Computed values

Ba₆STeSe₄ [No. 12] by DFT-r2SCAN -> cell length a 8.184 Å, b 14.18 Å, lattice constant c 8.174 Å, D<sub>calc</sub> 4.823 g cm⁻³, average nearest-neighbor distance 3.277 Å, lattice parameter β (conventional cell) 109.4 deg